Simulation summary

| formula | space group | case | functional | remark | result | observed |
|---|---|---|---|---|---|---|
| Pd2As | P31m | P substituting for As (site 1 of 2), 1 in 9 | DFT (r2SCAN) | - | substitution energy E_sub -0.1 eV | - |
| tetragonal OsGa3(0 0 1) surface | #136 | 16.9 Å film | DFT (r2SCAN) | - | work function 4.7 eV | - |
| Re3As2S3 | P-62m | neutral S-on-Re antisite, 24-atom cell, from the pure elements | DFT-PBEsol | - | defect formation energy 0.6 eV | - |
| tetragonal ordered Mg0.2Zn0.8O | #82 | neutral Mg-on-Zn antisite defect, 30-atom cell | DFT-PBEsol | - | average outward movement of the atoms coordinating the defect site -0.009 angstrom; largest displacement of a host atom 0.016 angstrom | - |
| Ge2STe | R3m | (11-20) surface, 4.0 Å film | DFT (LDA) | - | calculated band gap 0.9 eV | - |
| trigonal PdPtTe2(11-20) surface | #164 | 8.4 Å film | DFT-PBEsol | - | avg. NN distance rNN 2.672 angstrom; film thickness measured between the outermost atomic centers 6.345 angstrom; shortest interatomic contact 2.625 angstrom | - |
| orthorhombic ordered W0.5Mo0.5Te2 | #31 | - | DFT-PBE | - | density of states within about 0.4 eV of the Fermi energy 0.329 states/eV per atom | - |
| alpha-BeBr2 | - | neutral Br vacancy, 30-atom cell | rev-vdW-DF2 | - | calculated E_LUMO − E_HOMO 1.406 eV | - |
| orthorhombic PdSeS | #29 | - | DFT-PBEsol | - | ΔEf -0.3 eV atom⁻¹ | - |
| AlGa3P4 | P-43m | Ni substituting for Ga, 1 in 12 | DFT (LDA) | doubtful: the moment doesn't fit the electron count, so bands are partly filled on this k-mesh | M_tot per cell 1.889 Bohr magnetons; maximum atom-resolved spin moment 0.674 Bohr magnetons | - |
| triclinic Si | #2 | neutral Si vacancy (site 1 of 4), 32-atom cell | RPBE | - | calculated largest eigenvalue gap in the neighborhood of the Fermi level 0.229 eV; calculated E_LUMO − E_HOMO 0.229 eV | undoped Si (diamond structure, Fd-3m): band gap = 1.12 eV |
| α-Ge3N4 | - | - | DFT-PBE | - | calculated largest eigenvalue gap in the neighborhood of the Fermi level 2.285 eV; calculated E_LUMO − E_HOMO 2.285 eV | - |
| tetragonal CaMn2Ge2(1 0 0) surface | #139 | 3.9 Å film | DFT-PBEsol | - | density of states within about 0.2 eV of the Fermi energy 0.735 states/eV per atom; spin polarization P close to the Fermi level -14.61 %; maximum atom-resolved spin moment 2.918 Bohr magnetons | - |
| hcp Zn | P63/mmc | (0001) surface, 21.6 Å film | DFT-PBEsol | - | density of states within about 0.2 eV of the Fermi energy 0.181 states/eV per atom | - |
| rhombohedral GaS | #166 | 2D sheet, 1 layer | r2SCAN+D3(BJ) | - | ionization potential 6.5 eV | GaS (P63/mmc): ionisation energy = 6.5 eV |
| WSiC2 | R3m | (11-20) surface, 6.2 Å film | DFT-PBE | - | ionization potential 4.7 eV | - |
| L10 FePt(1 1 0) surface | #123 | 11.4 Å film | DFT-PBE | doubtful: it includes the strain energy of another functional's geometry | surface energy per unit area 2.2 J/m² | - |
| orthorhombic PtAgCu2 | #25 | - | DFT (r2SCAN) | - | volume per atom 14 A^3/atom | - |
| Co2B | I4/mcm | - | DFT-PBE | - | magnetization M 0.7 μ_B/atom | saturation moment per atom = 0.507 μB (Al2Cu type, bulk magnetic measurements) |
| monoclinic ZnSnO3 | #12 | - | MACE-MPA-0+D3(BJ) (machine-learned potential) | - | ΔEf -1.8 eV atom⁻¹ | - |
| monoclinic ordered Na0.5Li0.5Ga4 | #12 | neutral Ga vacancy (site 4 of 4), 30-atom cell, from the pure elements | DFT-PBE | doubtful: it includes the strain energy of another functional's geometry | defect formation energy 0.5 eV | - |
| monoclinic Sc2SiGeO7 | #8 | - | SevenNet-l3i5 (machine-learned potential) | - | volume per atom 12 A^3/atom | - |
| monoclinic HfO2 | P21/c | (010) surface, 7.8 Å film | PET-OMAD-S+D3(BJ) (machine-learned potential) | - | surface energy per unit area 3.2 J/m² | - |
| FeB-type TiSi(0 1 0) surface | #62 | 5.5 Å film | DFT-PBEsol | - | work function 4.2 eV | - |
| Hf2ZrS3Se3 | - | sheet | DFT-PBEsol | - | ionization potential 5.8 eV | - |
| CdHg7Zn2Te10 | P1 | - | Stillinger-Weber (force field) | - | GH 15.89 GPa; VRH-averaged elastic modulus E 42.59 GPa; maximum phonon frequency at Γ (simulation cell) 255.6 cm-1; E_mix (ref. Cd4ZnTe5 and Hg4ZnTe5, both Cm) -0.025 meV/atom | - |
| Al4Ta3NbO16 | Immm | - | MACE-MPA-0 (machine-learned potential) | - | ΔEf -3.0 eV atom⁻¹ | - |
| anatase-type SnO2(1 1 0) surface | - | 5.7 Å film | HSE06@PBE | - | calculated band gap 3.6 eV | bulk SnO2 (rutile, P42/mnm): band gap = 3.6 eV (single crystal) |
| trigonal Ta2NbC3 | #164 | Sn at the Nb position, 1 in 4 | DFT (r2SCAN) | - | density of states within about 0.4 eV of the Fermi energy 0.321 states/eV per atom | - |
| monoclinic SnPtS4 | #10 | - | GLLB-SC | - | direction-averaged hole mass mh (harmonic mean) 0.531 m0 | - |
| BAs | - | 2D sheet | DFT (r2SCAN) | - | electron affinity χ 4.1 eV | - |
| orthorhombic Ti2VC3 | #71 | - | PET-OMat-S (machine-learned potential) | - | ΔEf -0.8 eV atom⁻¹ | - |